DFT results

We ran DFT-HSE06 on In3GeO6 (Cmc21) (remark: without scattering by electrons; metallic, and in good metals electrons carry most of the heat; the lattice part leaves out scattering by electrons, so may be too high) and found that its r²SCAN Wiedemann-Franz electronic thermal conductivity κ_el at 300 K is 23.00 W/(m·K), its phonon thermal conductivity along a at 300 K from the BTE with HSE06 force constants is 2.92 W/(m·K), its BTE-calculated LTC along the b axis at 300 K using HSE06 is 2.66 W/(m·K), its lattice thermal cond. κ_latt ∥ c (T = 300 K, HSE06, Boltzmann eq.) is 3.31 W/(m·K), its mean phonon thermal conductivity κ_ph at 300 K for isotopically pure material (Boltzmann transport, HSE06) is 2.97 W/(m·K) and its lattice thermal conductivity along the most conductive direction at 300 K from the Boltzmann transport equation with HSE06 is 3.31 W/(m·K).
We ran r²SCAN+rVV10 on Sc2SiTe (R-3m) (remark: without scattering by electrons; metallic, and in good metals electrons carry most of the heat; the lattice part leaves out scattering by electrons, so may be too high) and found that its r²SCAN Wiedemann-Franz electronic thermal conductivity κ_el at 300 K is 34.00 W/(m·K), its phononic thermal conductivity κ_ph parallel to the crystallographic a axis at 300 K from the BTE at the r2SCAN level is 10.37 W/(m·K), its BTE-calculated b-direction phonon thermal conductivity κ_ph at 300 K in r2SCAN is 10.37 W/(m·K), its lattice contribution to the c-axis thermal conductivity at 300 K from Boltzmann transport theory at the r2SCAN level is 10.29 W/(m·K), its isotopically pure average lattice thermal conductivity at 300 K (r2SCAN, BTE) is 10.84 W/(m·K) and its largest eigenvalue of κ_lat (r2SCAN, phonon BTE, T = 300 K) is 10.37 W/(m·K).
We ran r²SCAN+rVV10 on LaSnO (P4/nmm) (remark: without scattering by electrons; metallic, and in good metals electrons carry most of the heat; the lattice part leaves out scattering by electrons, so may be too high) and found that its r²SCAN Wiedemann-Franz electronic thermal conductivity κ_el at 300 K is 16.00 W/(m·K), its phononic thermal conductivity κ_ph parallel to the crystallographic a axis at 300 K from the BTE at the r2SCAN level is 4.20 W/(m·K), its BTE-calculated b-direction phonon thermal conductivity κ_ph at 300 K in r2SCAN is 4.20 W/(m·K), its lattice contribution to the c-axis thermal conductivity at 300 K from Boltzmann transport theory at the r2SCAN level is 1.00 W/(m·K), its isotopically pure average lattice thermal conductivity at 300 K (r2SCAN, BTE) is 3.14 W/(m·K) and its largest eigenvalue of κ_lat (r2SCAN, phonon BTE, T = 300 K) is 4.20 W/(m·K).
When ScTe2 (Immm) is calculated with Boltzmann equation in r²SCAN+U+rVV10 (remark: without scattering by electrons; metallic, and in good metals electrons carry most of the heat; the lattice part leaves out scattering by electrons, so may be too high), the r²SCAN Wiedemann-Franz electronic thermal conductivity κ_el at 300 K is 18.00 W/(m·K), the lattice thermal conductivity along the least conductive direction at 300 K (BTE, r2SCAN+U) is 2.51 W/(m·K), the lattice thermal conductivity anisotropy κ_max/κ_min at 300 K (r2SCAN+U, BTE) is 1.27 and the directionally averaged lattice thermal conductivity κ_lat at 300 K from r2SCAN+U with van der Waals corrections is 2.7 W/(m·K).
We ran Boltzmann equation in r²SCAN on In3SnO6 (R-3) (remark: without scattering by electrons; metallic, and in good metals electrons carry most of the heat; the lattice part leaves out scattering by electrons, so may be too high) and found that its r²SCAN Wiedemann-Franz electronic thermal conductivity κ_el at 300 K is 44.00 W/(m·K), its ratio of maximum to minimum directional lattice thermal conductivity at 300 K from the Boltzmann transport equation with the r2SCAN functional is 1.21, its worst-direction phonon thermal conductivity k_ph at 300 K (Boltzmann transport, r2SCAN) is 3.96 W/(m·K) and its mean phonon thermal conductivity at 300 K calculated with the r2SCAN functional is 4.5 W/(m·K).
We ran DFT-r2SCAN on Y4Al2O (I4/mmm) (remark: without scattering by electrons; metallic, and in good metals electrons carry most of the heat; the lattice part leaves out scattering by electrons, so may be too high) and found that its electronic thermal conductivity at 300 K from the Wiedemann–Franz law (PBEsol) is 8.30 W/(m·K), its phononic thermal conductivity κ_ph parallel to the crystallographic a axis at 300 K from the BTE at the r2SCAN level is 3.33 W/(m·K), its BTE-calculated b-direction phonon thermal conductivity κ_ph at 300 K in r2SCAN is 3.33 W/(m·K), its lattice contribution to the c-axis thermal conductivity at 300 K from Boltzmann transport theory at the r2SCAN level is 1.18 W/(m·K), its isotopically pure average lattice thermal conductivity at 300 K (r2SCAN, BTE) is 2.61 W/(m·K) and its largest eigenvalue of κ_lat (r2SCAN, phonon BTE, T = 300 K) is 3.33 W/(m·K).